Calculated properties

Formula  Space group  Case  Method  Remark  Surface energy [J/m2]
RbSmC2O6 (001) surface  No. 15  slab thickness = 13.3 Å  r2SCAN meta-GGA  doubtful: it includes the strain energy of another functional's geometry  0.4